First-principles data

| compound | case | method | remark | result |
|---|---|---|---|---|
| gaseous BMe2Br | name: bromodimethylborane | r2SCAN-D4//ωB97X-D3(BJ) | - | adiabatic ionization energy 9.77 eV |
| gaseous P(iPr)Cl2 | name: dichloro(isopropyl)phosphine | B2GP-PLYP-D3(BJ)//ωB97X-D3(BJ) | not checked against measurements | adiabatic ionization energy 8.70 eV; adiabatic electron affinity 0.96 eV; anion vertical detachment energy 3.07 eV |